Crystal	Space group	Functional	ΔE<sub>f</sub> [eV/atom]
NiVBaAs<sub>2</sub>	I-4m2	PBEsol	-0.75